DFT results

According to r²SCAN+rVV10, the reaction Si-O + CH3OH → Si-OCH3 + H-O of one molecule with one Si-O bond in porous organosilicate glass (SiCOH) with two methyl groups to three Si (modelled as Si27C18O45H54) (at one 1.62 Å bond picked as typical, with the attacked Si bonded to 3 O and 1 C, and the leaving O to 2 Si at an angle of 139° to the bond, at the transition state) (remark: the glass is a bond-switching model) has a magnitude of the imaginary frequency with all other glass atoms fixed of 102 cm^-1, a distance between the attacked Si and the leaving O of 1.93 Å, a Si–O distance (attacked atom to the molecule's O) of 1.82 Å, a separation of the migrating hydrogen from the molecule-derived oxygen of 1.42 Å and an interatomic distance between the departing O and the migrating H of 1.05 Å.